formula  space group  method  result
Li<sub>4</sub>Fe<sub>3</sub>V<sub>3</sub>Sb<sub>2</sub>O<sub>16</sub>  P1  r2SCAN+U  magnetic polarization J 0.36 T
Ni5Ge  Cmmm  DFT (r2SCAN)  magnetic polarization J 0.38 T; spin polarization at the Fermi level -55 %
KPuO<sub>2</sub>  R-3m  DFT (r2SCAN)  magnetic polarization J 0.84 T
Sr<sub>2</sub>GdNbO<sub>6</sub>  P2<sub>1</sub>/c  DFT (r2SCAN)  magnetic polarization J 0.57 T
CoNi<sub>2</sub>Rh  I-4m2  DFT (r2SCAN)  magnetic polarization J 1.13 T; spin polarization at the Fermi level -62 %
Mg<sub>14</sub>ZrAl  P-6m2  DFT (r2SCAN)  magnetic polarization J 0.011 T; spin polarization at the Fermi level -3 %
WNi<sub>4</sub>Ir  F-43m  DFT (r2SCAN)  magnetic polarization J 0.29 T; spin polarization at the Fermi level -1 %
KNaNpCl<sub>6</sub>  P-31c  r2SCAN+U  magnetic polarization J 0.12 T